{"formula": "Ba2La2ZnW2O12", "sg": "R-3", "case": "(0001) surface, ending in Ba over 3 O, from the bulk band edges", "xc": "r2SCAN", "electron affinity [eV]": 0.94}
{"formula": "double perovskite Y2NiMnO6(111) slab", "case": "3 O termination above O, from the bulk band edges", "xc": "r2SCAN+U", "electron affinity [eV]": 4.44}
{"formula": "BaZnAsF", "sg": "P4/nmm", "case": "(100) surface, ending in BaZnAsF over BaZnAsF, from the bulk band edges", "xc": "HSE06", "electron affinity [eV]": 2.70}
{"formula": "Mg6SnO8", "sg": "Fm-3m", "case": "(100) surface, ending in O over Mg4O2, from the bulk band edges", "xc": "r2SCAN", "electron affinity [eV]": 1.20}
{"formula": "YCuZnAs2(10-12) slab", "sg": "#156", "case": "As termination above Zn, from the bulk band edges", "xc": "r2SCAN", "electron affinity [eV]": 3.92}
{"formula": "La2Mn2O3Se2(001) slab", "sg": "#139", "case": "a half layer of Se termination above Mn2O, from the bulk band edges", "xc": "HSE06", "electron affinity [eV]": 3.65}
{"formula": "K2MoO4(001) slab", "sg": "#12", "case": "2 O termination above KMo, from the bulk band edges", "xc": "HSE06", "electron affinity [eV]": 2.17}
{"formula": "La6IrO12(0001) slab", "sg": "#148", "case": "3 O termination above 3 O and 3 La, from the bulk band edges", "xc": "HSE06", "electron affinity [eV]": 3.97}
{"formula": "Cs3La(N3)6(001) slab", "sg": "#2", "case": "N termination above N and CsN, from the bulk band edges", "xc": "r2SCAN", "electron affinity [eV]": 1.15}
{"formula": "CaMn4Si5O15", "sg": "P-1", "case": "(100) surface, ending in MnO over O, from the bulk band edges", "xc": "HSE06", "electron affinity [eV]": 2.13}
{"formula": "BaCuSF(101) slab", "sg": "#129", "case": "S termination above CuF, from the bulk band edges", "xc": "r2SCAN", "electron affinity [eV]": 1.90}
{"formula": "As2Se3(10-11) slab", "sg": "#164", "case": "As termination above 3 Se, from the bulk band edges", "xc": "HSE06", "electron affinity [eV]": 4.26}
{"formula": "Zn3MoN4", "sg": "Pmn21", "case": "(001) surface, ending in 3 N over Zn3Mo, from the bulk band edges", "xc": "HSE06", "electron affinity [eV]": 3.77}
{"formula": "ordered Cd0.25Zn0.75Se(100) slab", "sg": "#38", "case": "Zn2Se2 termination above CdZnSe2, from the bulk band edges", "xc": "r2SCAN+rVV10", "electron affinity [eV]": 4.44}
{"formula": "SrCaAuBi(110) slab", "sg": "#216", "case": "SrCaAuBi termination above SrCaAuBi, from the bulk band edges", "xc": "r2SCAN+rVV10", "electron affinity [eV]": 2.81}
{"formula": "Ag2CdGeTeSe3", "sg": "Cm", "case": "(110) surface, ending in half a plane of Se over Cd, from the bulk band edges", "xc": "HSE06", "electron affinity [eV]": 4.95}